Calculated properties

Ga7As5Sb2 in Cm, neutral Sb vacancy (site 2 of 2), 42-atom cell, from the pure elements by optB88-vdW (remark: doubtful: it includes the strain energy of another functional's geometry) -> formation energy E_f 1.63 eV
Hf₃Zr₂C₂N₃ in I4mm, tetragonal, neutral missing C atom (next to 5 Hf and 1 Zr), 50-atom cell, from the pure elements by r2SCAN+SOC (remark: doubtful: it includes the strain energy of another functional's geometry) -> formation energy E_f 1.96 eV
(101̄1) Pt₂CuIn₄ surface in R3̄m, rhombohedral, 7.4 Å film by DFT-LDA -> electronic DOS in a window of about ±0.2 eV centered on the Fermi energy 0.428 states/eV per atom
niobium tetratelluride in C2/c, monoclinic, Nb-site Ba, 1 in 6 by DFT-LDA (remark: doubtful: it includes the strain energy of another functional's geometry) -> substitution energy E_sub -0.42 eV
(001) Nb₄Au surface in C2/m, monoclinic, 21.7 Å film by r2SCAN+rVV10 -> specific surface energy 2.52 J/m²
Ba2CaCu2ZnO6 in P4/mmm, (101) surface, 7.3 Å film by DFT (r2SCAN) -> ⟨d_NN⟩ 2.029 Å, geometric slab thickness excluding atomic radii 6.904 Å, shortest interatomic distance 1.790 Å
BaCa₆Mg₂ in P4/mmm, tetragonal, neutral Xe in an interstitial position, 36-atom cell by DFT (PBEsol) -> electronic DOS in a window of about ±0.4 eV centered on the Fermi energy 1.196 states/eV per atom
MnPtCuAl, (110) thin film, about 11 Å thick by BEEF-vdW -> net magnetic moment μ 0.97 μ_B/atom